First-principles data

Within r2SCAN+U, Mn₃Cu₃O₈ in P4₃2₁2, tetragonal is found to have a bulk modulus K of 168 GPa.
The (100) surface of rutile SnO2 in P42/mnm was studied in DFT (r2SCAN), where its surface energy per unit area equals 1.46 J m-2.
Within DFT (r2SCAN), SnIn₇O₁₂ in R3̄, rhombohedral is found to have a bulk modulus K of 162 GPa.
LiB in R3̄m, rhombohedral was studied in DFT (r2SCAN), where its mean atomic volume equals 11.5 A^3/atom.
Within r2SCAN, at 300 K with vibrations, TaCoO₄ in P4̄2₁m, tetragonal is found to have a phonon-corrected volume V at room temperature from the r2SCAN meta-GGA of 10.28 A^3/atom.
Ru₃Sr₂O₈ in C2/m, monoclinic was studied in DFT (r2SCAN), where its E_f equals -1.81 eV per atom.
HfTaC2 in P4/mmm was studied in DFT (r2SCAN), where its mean atomic volume equals 11.7 A^3/atom.
CaNi4Sn2 in I4/mcm was studied in DFT (r2SCAN), where its net magnetization equals 0.00 μ_B/atom.
Within Boltzmann equation in PET-OMat, on a structure that the potential relaxed and DFT didn't, FeSbO₄ in I4₁md, tetragonal (temperature: 300) is found to have a relative weight of the Wigner coherence term in κ_lat at room temperature (BTE with an ML interatomic potential) of 3.05 %, a MLIP-BTE ratio of four-phonon to total scattering for heat-conducting modes at room temperature of 3.2 %, a κ-weighted median phonon MFP (MLIP, BTE, 300 K) of 64.0 nm, an a-axis lattice thermal conductivity at room temperature (BTE, machine-learned potential) of 17.59 W/m-K, a κ_ph,b (300 K, MLIP + BTE) of 17.59 W/m-K and a c-axis phonon thermal conductivity κ_ph at room temperature (Boltzmann transport equation, MLFF) of 24.93 W/m-K.
Within r2SCAN+rVV10, InZn₂PSe₂ in R3m, rhombohedral (temperature: 300) is found to have a lattice thermal conductivity along the c axis at room temperature (BTE, r2SCAN) of 12.22 W/m-K.
Within strained cells' stresses (r2SCAN), ZnCuLuAsP in P3m1, trigonal (temperature: 900, bands: hse06, carriers: electrons, doping: 19) is found to have an AMSET input longitudinal modulus of 161 GPa.
Within r2SCAN+D4, Ge₅Si₇As₂ in P3m1, trigonal is found to have a calculated minimum vertical gap of the isolated monolayer minus its band gap of 0.16 eV, an isolated-layer ionization energy IE (work function if metallic) of 5.20 eV, a vacuum potential step across an isolated monolayer of 0.03 eV, a calculated band gap shift of the free-standing single layer relative to the bulk of 0.30 eV and a net sheet magnetisation of a free-standing layer of 0 μB per nm².